{"compound": "GdY2Ni9", "space_group": "R-3m", "method": "r2SCAN", "bulk modulus B [GPa]": 144}
{"compound": "Cu₂C₅NH₁₂Br₃", "space_group": "P1̄", "method": "r2SCAN+rVV10", "bulk modulus B [GPa]": 16}
{"compound": "La₃Ni₂Cu₃", "space_group": "Cmcm", "method": "r2SCAN", "bulk modulus B [GPa]": 66}
{"compound": "KIn₅S₈", "space_group": "C2/m", "method": "r2SCAN", "bulk modulus B [GPa]": 43}
{"compound": "LiBa₃Ir₂O₉", "space_group": "P6₃/mmc", "method": "r2SCAN", "bulk modulus B [GPa]": 89}
{"compound": "SmCo4B", "space_group": "P6/mmm", "method": "r2SCAN", "bulk modulus B [GPa]": 162}
{"compound": "CuAu-ordered Ga2SbAs", "space_group": "P-4m2", "method": "r2SCAN+rVV10", "bulk modulus B [GPa]": 64}
{"compound": "LaAuZnP2", "space_group": "Cm", "method": "r2SCAN", "bulk modulus B [GPa]": 81}
{"compound": "BiTiNbO₆", "space_group": "P1", "method": "r2SCAN+rVV10", "bulk modulus B [GPa]": 122}
{"compound": "CaAg₂₄Mg₇F₄₈", "space_group": "P1̄", "method": "r2SCAN", "bulk modulus B [GPa]": 59}
{"compound": "LaRh2Al2", "space_group": "P4/nmm", "method": "r2SCAN", "bulk modulus B [GPa]": 119}
{"compound": "TaNb₂C₃", "space_group": "C2/m", "method": "PBEsol", "bulk modulus B [GPa]": 329}
{"compound": "Sc6O5", "space_group": "C2/m", "method": "r2SCAN+rVV10", "bulk modulus B [GPa]": 170}
{"compound": "AgZn₂InS₄", "space_group": "I4̄2m", "method": "r2SCAN+rVV10", "bulk modulus B [GPa]": 72}
{"compound": "RhPb₂", "space_group": "I4/mcm", "method": "r2SCAN", "bulk modulus B [GPa]": 92}
{"compound": "RbCu₄Se₃", "space_group": "P4/mmm", "method": "r2SCAN+rVV10", "bulk modulus B [GPa]": 49}